DFT results

Sb2PAs (No. 160) by SevenNet-l3i5 (machine-learned potential) => volume 31.4 Å3/atom
rutile-type silicon(IV) oxide by DFT (LDA) => static dielectric constant ε0 10.1 [lab value: SiO2 (phase not stated): static permittivity = 3.9]
Zn3SeTe2 (No. 119) by DFT (LDA) => volume 25.9 Å3/atom
Li2PdAl (F-43m) by MACE-MPA-0 (machine-learned potential) => wavenumber of the lowest-lying optical phonon at the Brillouin zone centre (negative if imaginary) 194.0 cm-1
AgCoMnF6 (No. 150) by PBE+U => net magnetic moment μ 0.78 μ_B/atom
Be4I5Br3 (No. 1), -1% (001) biaxial strain by r²SCAN+D3(BJ) => lattice constant a 6.852 Å, b-axis lattice constant 6.875 Å, cell parameter along the c axis 8.395 Å, mass density 3.982 g/cc, average nearest-neighbor distance 2.285 Å, minimum first-shell coordination distance d_min of Br 2.191 Å
rock-salt ScSb (Fm-3m) by DFT-PBEsol => bulk modulus K 73 GPa [lab value: bulk modulus = 58 GPa]
CuAu-ordered AlGaN2 by PET-MAD-S 1.6 (machine-learned potential) (remark: without LO-TO splitting) => maximum zone-center phonon frequency (no LO-TO splitting) 697 cm-1
Ge3Si3N8 (No. 146) by PBE0@PBE => calculated band gap 5.06 eV
WS3 (tungsten(VI) sulfide) (No. 221), +3% (001) biaxial strain by optB88-vdW => average in-plane stress (tensile positive) 5.765 GPa
InP (indium monophosphide), +1% (001) biaxial strain by HSE06@PBE => calculated band gap 0.98 eV [lab value: unstrained InP (sphalerite, F-43m): band gap = 1.35 eV (at Γ)]
Pt2NCl (P-4m2) by HSEsol => calculated band gap 0.00 eV
BiGaO3 (No. 221) by DFT-PBEsol (remark: doubtful) => orientationally averaged effective hole mass (harmonic average) 1.289 mₑ
DyCo2SnGe (I4mm) by DFT-PBE => volume 17.9 Å3/atom
CoNi3Si8 (Pm-3m), +1.6% biaxial strain in the (110) plane by GFN1-xTB (tight binding) => total energy per atom referenced to zero strain 2.883 meV/atom, average in-plane stress (tensile positive) 1.885 GPa
Co2HfSi2 (No. 139), +1.2% (001) biaxial strain by DFT-PBEsol => out-of-plane strain normal to (001) -0.987 %
Mn3Ni3GeP2 (No. 174) by DFT-PBEsol => net magnetic moment μ 0.86 μ_B/atom
ZrPdAuIn (P4mm) by PET-OMat-S (machine-learned potential) (remark: without LO-TO splitting) => maximum zone-center phonon frequency (no LO-TO splitting) 176 cm-1
HfZrO4 (hafnium zirconate) (No. 7), +2.25% (010) biaxial strain by HSE06@PBE => calculated band gap 5.70 eV
GeSi2 (No. 8), uniaxial strain ε = +1% along [100] by DFT-PBEsol => volume 21.1 Å3/atom
In2SeS (P-3m1), -1.5% biaxial strain in the (0001) plane by PET-OMAD-S+D3(BJ) (machine-learned potential) => total energy per atom referenced to zero strain 3.227 meV/atom, average in-plane stress (tensile positive) -1.387 GPa
Na2AlBC2 (No. 187), at 4 gigapascals by PET-MAD-S 1.6 (machine-learned potential) (remark: without LO-TO splitting) => maximum zone-center phonon frequency (no LO-TO splitting) 1022 cm-1
CoPdNi2 (Pmm2), +2.4% biaxial strain in the (010) plane by DFT-PBEsol => net magnetic moment μ 0.88 μ_B/atom
InAlPAs (No. 25) by DFT-PBE => wavenumber of the lowest-lying optical phonon at the Brillouin zone centre (negative if imaginary) 81.65 cm-1